Simulation summary

| Compound | Case | Theory | Density of states within about 0.2 eV of the Fermi level [states/eV per atom] | Mean Fermi velocity [10⁵ m/s] | Spin polarisation near the Fermi level [%] | Largest spin moment on one atom [μB] | Magnetocrystalline anisotropy (positive for an easy axis) [meV/atom] | Magnetocrystalline anisotropy per volume (positive for an easy axis) [MJ/m³] | lab value |
|---|---|---|---|---|---|---|---|---|---|
| D03 Fe3Al | +0.75% uniaxial strain along [110] | GGA-PBEsol | 0.889 | 2.401 | -37.43 | 2.312 | 0.006 | 0.086 | unstrained Fe3Al (Fe3Al-type ordered, Fm-3m): magnetic anisotropy constant -0.019 MJ/m³ (80 K, K1, annealed, ordered); unstrained Fe3Al (Fm-3m): ordered moment 1.46 μB (for Fe, Fe II site, average) |